Simulation summary

DFT-r2SCAN run on ZrP in Fm-3m finished: lattice parameter a = 5.290 angstrom, calculated density = 5.483 g/cm^3, average nearest-neighbor distance ⟨d_NN⟩ = 2.645 angstrom, mean nearest-neighbour (NN) distance of phosphorus for a coordination number of 6 = 2.645 angstrom [experimental value: a = 5.27 Å (NaCl type), density = 5.43 g/cm³ (α, X-ray)]
DFT-PBEsol run on BaMnWO6 in No. 149 finished: atomic volume = 14.2 A^3/atom
MS2 run on SnSi5 in I-4m2, +3% uniaxial strain along [001], other dimensions held finished: calculated minimum direct band gap = 0.885 eV
BEEF-vdW run on TiCr2Mn in No. 216 finished: lowest zone-center optical phonon frequency (negative if imaginary) = 257.2 cm⁻¹